{"compound": "cubic ordered Sc0.75Al0.25N", "space_group": "Pm-3m, No. 221", "system": "P = 6 GPa", "method": "LC-ωPBE", "theoretical minimum vertical band gap [eV]": 6.276}
{"compound": "BaTa2O6", "space_group": "P4/mmm", "method": "HSEsol", "theoretical minimum vertical band gap [eV]": 3.845, "measured": "BaTa2O6 (tetragonal, P4/mbm): band gap = 3.8 eV"}
{"compound": "scheelite CaWO4", "system": "P = 6 GPa", "method": "r²SCANh", "theoretical minimum vertical band gap [eV]": 5.377}
{"compound": "tetragonal MgLi2SnTe4", "space_group": "I-4, No. 82", "method": "DFT-HSE06", "theoretical minimum vertical band gap [eV]": 2.213, "hole effective mass (harmonic mean over directions) [mₑ]": 0.457}